Calculated properties

compound & space group & method & computed VBM–CBM gap [eV] \\
\hline
Sn4InBa & P6/mmm & GGA-PBEsol & 0.00 \\